B substituting for one Ta atom at a depth of 3.3 Å in Si-terminated TaSi2(10-12), B moves off-site on relaxation | rev-vdW-DF2 (remark: this method missed its lab check on pure metals; metastable, as the impurity lies lower away from the site; reference state: metastable, as the impurity lies lower away from the site) | segregation energy (from the like site 4.2 Å deep, negative if this site is favored) -0.94 eV
monoclinic (P21/c) ZrO2 with Si on 6.25% of the cation sites and Ti on 6.25% of the cation sites, stress-free, one quasi-random Zr28Si2Ti2O64 cell | DFT-LDA (remark: not checked against measurements; the monoclinic phase is strongly distorted) | shortest edge of the pseudocubic cell 5.054 Å | middle edge of the pseudocubic cell 5.071 Å | longest edge of the pseudocubic cell 5.274 Å
wet-etch step in which HF in water breaks the Ge-Si bond of the SiGe cluster model Ge(SiH3)3-SiH3, 1 M etchant, +3 explicit H2O, direct reaction, no adduct formed | LC-ωPBE-D3(BJ)/SMD//B3LYP-D4 (remark: this method missed its lab check; the change with temperature is unreliable; ωB97M-V's barriers for Ge and SiGe are far above those from measured etch rates) | log10 of the Eyring rate per bond in s⁻¹ (80 °C, 1 mol/L of etchant) -20.1
pristine Cu(111), tetrakis(dimethylamido)hafnium adsorbed on a full inhibitor layer of HCOOH (bound by HCOOH → CHO2* + ½ H2; 6.7 per nm²), less one molecule per cell,, A = 1.48 nm² per cell | transition-state theory on r2SCAN+rVV10 (remark: not checked against measurements; the inhibitors move aside, over an unknown barrier; with estimated vibrations) | Arrhenius activation energy of molecular desorption (250 °C) 1.33 eV | log10 of the prefactor of molecular desorption in s⁻¹ (250 °C) 22.3 | log10 of the rate constant of molecular desorption in s⁻¹ (150 °C) 6.5 | log10 of the rate constant of molecular desorption in s⁻¹ (250 °C) 9.5 | log10 of the rate constant of molecular desorption in s⁻¹ (350 °C) 11.6
gas-phase reaction GaH2(OEt) → GaH2 + OEt | ωB97M-V//PBE0-D3(BJ) (remark: not checked against measurements) | bond dissociation enthalpy at 298 K 385.8 kJ/mol | Gibbs energy of reaction at 298 K and 1 bar 336 kJ/mol | Gibbs energy of reaction at 500 K and 1 bar 301 kJ/mol | Gibbs energy of reaction at 700 K and 1 bar 267 kJ/mol
Co(0001) surface with an ethylcyclopentadienyl adlayer, in-plane cell area 1.33 nm² | rev-vdW-DF2 | work function (3.0 per nm²) 3.44 eV | mean Bader charge per adsorbate (3.0 per nm²) -0.62 e | work function (3.8 per nm²) 3.76 eV | mean Bader charge per adsorbate (3.8 per nm²) -0.52 e
ZnO (space group P63mc), Mn_Zn at the (0001) I1 stacking fault, in the q = 0 charge state | r²SCAN | magnetic moment of Mn (on the site nearest the fault plane) 4.46 μB | magnetic moment of Mn (far from the fault) 4.47 μB
In-doped layered hexagonal AlN (33.3% of cation sites, layers held flat), lattice-matched in plane to wurtzite (0001), biaxially strained by -3%, one SQS supercell (Al32In16N48) | HSE06 on r2SCAN+rVV10 geometries (remark: not checked against measurements) | highest filled level relative to the wurtzite film's (aligned at the anions) 0.33 eV | lowest empty level relative to the wurtzite film's (aligned at the anions) -0.70 eV
loss of one F atom from adsorbed SiFI3 to the Co/Si-terminated CoSi(100) surface, leaving SiI3* and F* | rev-vdW-DF2 (remark: not checked against measurements) | reaction energy (each species adsorbed separately) 0.20 eV
unsupported (100) thin film of β-phase (C2/m) Ga2O3 with a thickness of 6 cation layers, indexed on a 12.2 × 3.0 × 5.8 Å cell, 2×1 cell, with 1 × (O replaced by 2 F) on each face per 35 Å² cell | one-shot HSE06 on r2SCAN+rVV10 orbitals and geometries (remark: not checked against measurements; the k-mesh can miss a band edge) | electron affinity (from the bulk band edge, mean of both faces) 6.29 eV
*NH3 + *F → *NH2 + *HF on the mixed Al/Rh-terminated RhAl(110) surface | harmonic transition-state theory on r2SCAN+rVV10//rev-vdW-DF2 (remark: the same calculation in rev-vdW-DF2 missed its lab check on barriers) | log10 of the backward rate constant in s⁻¹ (300 °C, per site at unit coverages) 10.8
β-Si3N4(0001) surface with 6.0 Cl atoms and 6.0 NH groups per nm², Mo(CO)6 adsorbed, cell footprint 1.50 nm², gas pressure set to 10 Pa | transition-state theory on ωB97M-V//r2SCAN+rVV10 (remark: not checked against measurements) | log10 of the equilibrium fractional coverage by the intact molecule, ignoring reactions (250 °C) -9.4